DFT results

ordered W₀.₈Mo₀.₂S₁.₂Te₀.₈ in Cm, atomically thin sheet, 2-layer by r²SCAN+D3(BJ)-ATM (remark: doubtful) -> electron affinity χ 3.51 eV
chalcopyrite AgInS₂ by ωB97X -> calculated widest band gap in the vicinity of the Fermi level 5.662 eV, calculated energy of the lowest unoccupied state relative to the highest occupied state 5.662 eV; vs experimental value: band gap 1.9 eV (chalcopyrite, 298 K, low-temperature form)